{"formula": "Cs₂NiO₂", "sg": "I4/mmm", "xc": "HSE06 hybrid DFT", "magnetic moment [μ_B/atom]": 0.40}
{"formula": "IrO₄V", "sg": "Cmmm", "xc": "AM05", "magnetic moment [μ_B/atom]": 0.11}
{"formula": "Fe₈In", "sg": "I4/mmm", "xc": "r2SCAN meta-GGA", "magnetic moment [μ_B/atom]": 2.38}
{"formula": "VZn₃", "sg": "P6₃/mmc", "xc": "GGA-PBEsol", "magnetic moment [μ_B/atom]": 0.19}
{"formula": "S₂Te₂VW", "sg": "P3m1", "xc": "DFT-LDA", "magnetic moment [μ_B/atom]": 0.11}
{"formula": "Ir₂MnRuV₂", "sg": "I4mm", "xc": "HISS", "magnetic moment [μ_B/atom]": 1.17}
{"formula": "Ba4FeCoO6", "sg": "C2/m", "xc": "DFT-LDA", "magnetic moment [μ_B/atom]": 0.38}
{"formula": "B2 MnZn", "sg": "Pm3̄m", "case": "on the lattice of TaMn", "xc": "r²SCAN+SOC", "magnetic moment [μ_B/atom]": 1.86}